{"formula": "barium copper scandium telluride (BaCuScTe3)", "sg": "Cmcm, #63", "xc": "HSE06", "computed least direct gap [eV]": 1.26, "computed band gap with spin-orbit coupling [eV]": 0.60}
{"formula": "sodium calcium vanadium nitride (NaCa3VN4)", "sg": "P-1, #2", "xc": "HSE06", "computed least direct gap [eV]": 2.97}
{"formula": "strontium hafnium oxide (Sr2Hf3O8)", "sg": "C2/m, #12", "xc": "B3LYP", "computed least direct gap [eV]": 6.37, "density [g/cm³]": 6.88, "energy above competing phases [meV/atom]": 37}
{"formula": "barium tungsten nitride (BaWN3)", "sg": "P2_1/c, #14", "xc": "HSE06", "computed least direct gap [eV]": 2.46, "computed band gap with spin-orbit coupling [eV]": 2.27, "density [g/cm³]": 7.19, "energy above competing phases [meV/atom]": 54}